r²SCAN predicts that orthorhombic AgAlSeS in I2$_1$2$_1$2$_1$ (remark: doubtful: it includes the strain energy of another functional's geometry) has an energy of formation of -0.8 eV/atom.

MACE-MPA-0 (machine-learned potential) predicts that orthorhombic HfGeO$_4$ (hafnium germanate) in Pmn2$_1$ has an energy of formation of -2.6 eV/atom.

r²SCAN gives Cd2ZnSSe2 in I-4m2 a volume of 26 Å³/atom.

GGA-PBEsol predicts that a neutral interstitial lithium atom in monoclinic Sc$_2$Ga$_2$SiO$_8$ in C2/m (39-atom supercell, referenced to the pure elements) has a defect formation energy of -0.3 eV.

SevenNet-0 (machine-learned potential) gives a (10$\bar{1}$0)-oriented surface of hexagonal YGaPb in P$\bar{6}$2m (13.3 Å thin film) a surface energy of 0.7 J/m2.

HSE06@PBE gives a two-dimensional (2D) nanosheet of monoclinic HfPtS$_4$ in P2/m (1-layer) a calculated band gap of 1.5 eV.

HSEsol predicts that a (11$\bar{2}$0)-oriented surface of trigonal Al$_3$NPAs in P3m1 (7.3 Å thin film) has an electron affinity of 3.7 eV.

GGA-PBEsol predicts that monoclinic ZrTiSi$_2$ in P2$_1$/m has a density of states within about 0.4 eV of the Fermi level of 0.370 states/eV per atom.

DFT-LDA predicts that a cadmium-on-aluminum substitution in rhombohedral ScGaAlInO$_6$ in R3 (1/4 substitution) has a net spin moment of the cell of 1 μB and a largest spin moment on one atom of 0.115 μB.

PET-OMAD-S (machine-learned potential) gives a neutral ruthenium vacancy in FeSi-type ruthenium monosilicide (Si-rich limit, 32-atom supercell) a defect formation energy of 0.0 eV.

GGA-PBEsol gives a (100)-oriented surface of D022 titanium trialuminide (5.7 Å thin film) a work function of 4.4 eV.

GGA-PBE gives an aluminum-on-mercury substitution in cubic BaHg in Pm$\bar{3}$m (1/16 substitution) a density of states within about 0.4 eV of the Fermi level of 0.787 states/eV per atom.

PET-OMat-S (machine-learned potential) gives a neutral sulfur-on-germanium antisite in tetragonal GeS$_2$ (germanium(IV) sulfide) in I$\bar{4}$2d (Ge-rich limit, 24-atom supercell) a defect formation energy of 3.7 eV.

r2SCAN+rVV10 predicts that the (111) surface of L12 AgPt3 in Pm-3m (4.5 Å film) has a work function of 5.4 eV.

GGA-PBEsol predicts that a (100)-oriented surface of orthorhombic CoAgIr in Imm2 (4.0 Å thin film) has a density of states within about 0.2 eV of the Fermi level of 1.584 states/eV per atom and a largest spin moment on one atom of 2.021 μB.

PET-OMat-S (machine-learned potential) predicts that orthorhombic TiNiSi$_2$ in Pmmn has a lowest optical phonon at the zone centre (negative if imaginary) of 128.2 cm⁻¹.

GGA-PBE predicts that a (11$\bar{2}$0)-oriented surface of hexagonal TaC (tantalum monocarbide) in P6$_3$mc (5.1 Å thin film) (remark: doubtful: the average over energy may be far from the value at the Fermi level itself, and can even change the other way) has a density of states within about 0.2 eV of the Fermi level of 0.385 states/eV per atom.

DFT-LDA gives a (001)-oriented surface of iron pyrite (FeS$_2$) (10.6 Å thin film) (remark: doubtful) an ionization energy of 5.2 eV.

DFT-LDA predicts that a (100)-oriented surface of rutile vanadium dioxide (9.2 Å thin film) (remark: doubtful: it includes the strain energy of another functional's geometry) has a surface energy of 1.0 J/m2.

HSE06@PBE gives 2H-silicon carbide a calculated smallest direct gap of 5.080 eV. Experimentally, SiC (3C, F-43m) has a smallest direct gap of 5.8 eV (X5v-X1c critical point transition, assigned with band calculation, reflectivity).

GGA-PBEsol predicts that TiMoN in I41md has a volume of 12 Å³/atom.

GGA-PBEsol predicts that a (101)-oriented surface of tetragonal KFe$_2$As$_2$ in I4/mmm (3.6 Å thin film) has a surface energy of 1.0 J/m2.

PET-OMat-S (machine-learned potential) predicts that orthorhombic InAl$_4$Sb$_5$ in Imm2 has an elastic Debye temperature of 251.4 K.

PET-MAD-S 1.6 (machine-learned potential) gives rhombohedral ZnSiBi$_2$ in R3m (remark: without LO-TO splitting) a top optical phonon of 329 cm-1.

GGA-PBEsol predicts that a (100)-oriented surface of monoclinic RuIr in C2/m (13.2 Å thin film) has a work function of 5.4 eV.

r²SCAN gives monoclinic Nb$_2$AsN in Pc a density of 7.409 g/cm³, a mean distance to the nearest neighbour of 2.219 Å, a lattice constant a of 4.426 Å, a lattice constant b of 5.050 Å, a lattice constant c of 5.892 Å and a β of the conventional cell of 110.7 °.

PET-OMAD-S (machine-learned potential) gives hexagonal WRu$_3$ in P6$_3$/mmc an energy of formation of -0.1 eV/atom.

r²SCAN predicts that orthorhombic Li$_4$SiCPN$_3$ in Amm2 (remark: doubtful: it includes the strain energy of another functional's geometry) has an energy of mixing from Li4C2PN3 and Li4Si2PN3 in the Amm2 structure of 27.15 meV/atom.

TPSS gives rock-salt indium(III) nitride (remark: doubtful) a density of states within about 0.4 eV of the Fermi level of 0.024 states/eV per atom.

vdW-DF-C09 gives tetragonal Na$_2$Ti$_2$Sb$_2$O in I4/mmm a density of states within about 0.4 eV of the Fermi level of 0.482 states/eV per atom.

GGA-PBEsol gives a (100)-oriented surface of tetragonal TiSnO$_4$ in I$\bar{4}$m2 (3.8 Å thin film) an electron affinity of 4.9 eV.

DFT-LDA predicts that a neutral titanium vacancy in orthorhombic BaAg$_2$TiS$_4$ in I222 (32-atom supercell, referenced to the pure elements) has a defect formation energy of 6.3 eV.